Computed values

Compound & Symmetry & System & Functional & Heat-carrier mean free path (median) [nm] & Thermal-conductivity-weighted median phonon group velocity [km s⁻¹] & Median lifetime of the phonons responsible for heat conduction [ps] \\
\hline
Al2Cu2SSe3 & C2 & at 600 K & DFT (r2SCAN) & 65 & 2.6 & 25 \\
Ag2Cr2S6Sn & C2/m & at 600 K & DFT (r2SCAN) & 12 & 2.7 & 4.6 \\
OV & Pmmn & at 300 K & r²SCAN+U & 76 & 3.6 & 17 \\
BaLi2MgO8P2 & P-3 & at 300 K & DFT (r2SCAN) & 30 & 3.5 & 7.2 \\
Rb2AgVS4 & Fddd & at 300 K & r²SCAN+rVV10 & 4.6 & 1.5 & 3.2 \\
pseudo-hollandite Cr5RbSe8 & - & at 300 K & DFT (r2SCAN) & 12 & 1.9 & 6.6 \\
Ba2OSb2Zn2 & P6_3/mmc & at 300 K & r²SCAN+rVV10 & 22 & 1.9 & 12 \\
Al2S4Sr & Cccm & at 300 K & DFT (r2SCAN) & 15 & 2.9 & 5.1 \\
Ba2S8Sn3 & C2/m & at 300 K & r²SCAN+rVV10 & 43 & 2.2 & 19 \\
CuGaRhO4 & P4122 & at 300 K & DFT (r2SCAN) & 67 & 3.1 & 17 \\
Ba4MnSn3O12 & Im-3m & at 600 K & r²SCAN+U & 14 & 3.2 & 5.0 \\
juangodoyite Na2Cu(CO3)2 & P21/c & at 300 K & DFT (r2SCAN) & 13 & 2.6 & 3.9 \\